Computed values

compound, space group, system, method, calculated energy band gap [eV]
FeCoGaGe, P4/nmm, 1/1 superlattice, GGA-PBEsol, 0.00
MgZrCo2Ni2, Imm2, 1 + 1 superlattice, DFT-LDA, 0.00
Cu3Ag3Sn2, Pmm2, 1/1 superlattice, GGA-PBEsol, 0.00
TaVIr2, P4/mmm, 1/1 superlattice, SOGGA, 0.00